{"compound": "triclinic Al2GaIn2BAs6", "space_group": "P1", "system": "P1-ordered, unlike-pair fraction 55%", "method": "PBEsol+D3(BJ)", "remark": "doubtful: the gap is so narrow that the bands may be crossed or inverted", "theoretical VBM–CBM gap [eV]": 0.14}
{"compound": "orthorhombic Ni2MnZr2", "space_group": "Immm", "method": "r2SCAN", "ρ [g/cm³]": 7.271, "average nearest-neighbor distance [angstrom]": 2.521, "length of lattice vector a [angstrom]": 4.043, "b [angstrom]": 5.175, "unit-cell parameter c [angstrom]": 7.745, "mean bond length between the Zr site and its 15 nearest neighbours [angstrom]": 3.031}
{"compound": "Sc2Al3SiGe", "space_group": "P-1", "system": "P-1 order with 100% unlike pairs", "method": "HSE06", "theoretical VBM–CBM gap [eV]": 0.00}
{"compound": "IrNi7Ge4", "space_group": "P-3m1", "method": "HSE06", "E_form [eV/atom]": -0.30}